{"formula": "excess Sn atom in non-crystalline Ta3N5", "case": "EF = E_CBM − Eg/2", "xc": "r²SCAN+rVV10 on r²SCAN geometries", "remark": "not checked against measurements; a learned potential made the glass", "preferred charge state [e]": 4}
{"formula": "excess Mn atom in non-crystalline Al2O3", "case": "EF = E_CBM − Eg/2", "xc": "DD-PBE0 on r²SCAN geometries", "remark": "not checked against measurements; a learned potential made the glass", "preferred charge state [e]": 2}